isolated Bi adatom at a close-packed step edge of Nb(110) by transition-state theory on PBEsol (remark: the same calculation in r2SCAN+rVV10 missed its lab check on barriers; the prefactor is assumed, and may be tenfold off) => single-path rate of adatom descent at the step via atomic exchange at 25 °C 0.013 s⁻¹, single-path rate of adatom descent at the step via atomic exchange at 100 °C 8.0 s⁻¹, single-path rate of adatom descent at the step via atomic exchange at 250 °C 13000 s⁻¹, single-path rate of adatom descent at the step via atomic exchange at 400 °C 750000 s⁻¹
isolated Al adatom at the A-type step (square microfacet) of Mg(0001) by transition-state theory on RPBE with r2SCAN+rVV10's prefactor (remark: the same calculation in r2SCAN+rVV10 missed its lab check on barriers; the adatom is metastable, as it's lower once it enters or rearranges the surface; the prefactor is assumed, and may be tenfold off; only a scale, as the barrier is under 3 kT) => single-path rate of adatom descent at the step via atomic exchange at 100 °C 1.5e+11 s⁻¹, single-path rate of adatom descent at the step via atomic exchange at 250 °C 3.4e+11 s⁻¹, single-path rate of adatom descent at the step via atomic exchange at 400 °C 5.3e+11 s⁻¹